Simulation summary

r²SCAN gives ZnS (F-43m, cubic) (under uniaxial tension along [100], all other stress components relaxed) a d(Zn–S) of the most stretched bond at tensile strain ε = 0% of 2.335 Å, a d(Zn–S) of the most stretched bond at tensile strain ε = 1% of 2.337 Å, a d(Zn–S) of the most stretched bond at tensile strain ε = 2.5% of 2.340 Å, a d(Zn–S) of the most stretched bond at tensile strain ε = 5% of 2.348 Å, a d(Zn–S) of the most stretched bond at tensile strain ε = 7.5% of 2.356 Å and a d(Zn–S) of the most stretched bond at tensile strain ε = 10% of 2.366 Å.